Computed values

Task: estimate the RPBE result for pseudomorphic Cu on Al(100) (remark: the same calculation in r2SCAN+rVV10 missed its lab check on wetting).
Answer: layer 1 addition energy per atom, relative to the equilibrium bulk metal (negative: wets) -0.05 eV, energy change per atom on transferring metal from its unstrained bulk to monolayer 2 0.11 eV, energy change per atom on transferring metal from its unstrained bulk to monolayer 3 0.02 eV, excess surface energy of the monolayer-covered substrate over the bare substrate, bulk-metal reference -0.10 J/m², adsorption energy per atom of the first monolayer, free-atom reference (positive = exothermic) 3.09 eV and energy per film atom to move the first monolayer from on top of the substrate to just below its top layer -0.22 eV

Task: estimate the rev-vdW-DF2 result for pseudomorphic Co/Ni(110) (remark: the same calculation in r2SCAN+rVV10 missed its lab check on wetting).
Answer: layer 1 addition energy per atom, relative to the equilibrium bulk metal (negative: wets) 0.12 eV, energy change per atom on transferring metal from its unstrained bulk to monolayer 2 0.02 eV, energy change per atom on transferring metal from its unstrained bulk to monolayer 3 -0.01 eV, excess surface energy of the monolayer-covered substrate over the bare substrate, bulk-metal reference 0.22 J/m², adsorption energy per atom of the first monolayer, free-atom reference (positive = exothermic) 5.05 eV and energy per film atom to move the first monolayer from on top of the substrate to just below its top layer -0.14 eV